With r2SCAN+rVV10, we obtain for Rb2Pt in Fm-3m a density of 5.19 g/cm³ and a cohesive energy of 2.55 eV/atom.